Computed values

Pd_Al in alpha-alumina (in the q = +1 charge state) was studied in DFT-r2SCAN, where its on-site force constant of Pd (softest direction) equals 43.5 eV/Å², its on-site force constant of Pd (intermediate direction) equals 46.9 eV/Å² and its on-site force constant of Pd (stiffest direction) equals 46.9 eV/Å². Within DFT-HSE06, Pd_C in carbon [Fd3̄m] (q = -1, 3 unpaired spins) (remark: its small supercell probably lowers the symmetry; from a small supercell, whose images affect the defect strongly) is found to have an on-site force constant of Pd (softest direction) of 39.0 eV/Å², an on-site force constant of Pd (intermediate direction) of 39.3 eV/Å² and an on-site force constant of Pd (stiffest direction) of 39.3 eV/Å². Pd_Ge in germanium-I (electrically neutral) was studied in DFT-PBEsol (remark: rough, as its electronic state depends on the k-points; the host's gap nearly or wholly closes in this functional; rough, as an atom is too loosely held to be harmonic; the force constants are rough), where its on-site force constant of Pd (softest direction) equals 9.5 eV/Å², its on-site force constant of Pd (intermediate direction) equals 9.8 eV/Å² and its on-site force constant of Pd (stiffest direction) equals 14.5 eV/Å².